crystal  space group  case  method  remark  result
ordered Hf0.5Zr0.5O2  Pc  N interstitial (N_i), net spin moment: 1 μB for charge +4, 0 μB for charge +3, metastable defect configuration for charge +4  DD-r2SCAN  one charge is never the lowest (negative U); such values missed their lab check  vertical emission energy if radiative (electron capture at charge +4) 4.42 eV
reaction Hf(NH2)CpCl* → Hf(NH2)Cl* + (Cp)* on Hf/N-terminated HfN(100)  -  -  rev-vdW-DF2  a much lower path may exist  Hf-C distance in the transition state (breaking bond) 2.65 Å; magnitude of the transition state's imaginary frequency (rigid slab) 46 cm-1; net Bader charge on the adsorbate in the transition state -0.68 e; zero-point correction to the forward barrier -0.06 eV